Computed values

r2SCAN meta-GGA run on MnFePt6 (P4/mmm, no. 123) (remark: doubtful: it includes the strain energy of another functional's geometry) finished: formation energy = -0.42 eV per atom
GGA-PBE run on Al5P3As2 (R3m) finished: formation energy = -0.57 eV per atom